First-principles data

Compound  System  Method  Remark  Result
a-InGaZnO4 model prepared by cooling at 270 K/ps  In atom (neighbours O at 2.10, 2.11, 2.12, 2.12 and 2.29 Å; nearest metal Ga at 3.33 Å; 2.24 Å from the defect) at an O vacancy (charge +2; the missing O was bonded to 3 In and 1 Ga; nearest metals In at 2.0 Å, In at 2.2 Å, Ga at 2.8 Å, In at 2.8 Å and In at 3.5 Å)  LAK on r2SCAN geometries  such values missed their lab check, which had only other elements; a learned potential made the glass; the structure isn't a minimum in HSE06; includes a lasting rearrangement of the glass  QCC C_Q for In-115 171 MHz; quadrupole asymmetry parameter η 0.87
gaseous TaF4(OiPr)  name: tetrafluoro(isopropoxo)tantalum  ωB97M-V//ωB97X-D3(BJ)  not checked against measurements  ionization energy without geometry relaxation 11.87 eV; ionization energy (adiabatic) 10.18 eV; AEA 0.82 eV; anion VDE 2.09 eV
amorphous In-Ga-Zn-O (In:Ga:Zn = 2:1:1)  Zn atom (neighbours O at 1.90, 1.91, 1.92 and 2.11 Å; nearest metal Zn at 2.89 Å), defect-free, melt-quenched sample 7  DFT (r2SCAN)  not checked against measurements; a learned potential made the glass  initial-state Zn 1s core-level binding energy shift relative to the Zn average in the defect-free film -0.23 eV
nitrogen-on-oxygen substitutional defect in amorphous indium-gallium-zinc oxide (In:Ga:Zn molar ratio of 4:2:3)  O site with d(O–Ga) = 1.85 Å, d(O–Zn) = 1.87 Å, d(O–In) = 2.14 Å in the defect-free cell  hybrid DFT (HSE06)  a learned potential made the glass; not checked against measurements, and a related check on crystals missed; one site in one model  transition level (+1/-1) above Ev 1.40 eV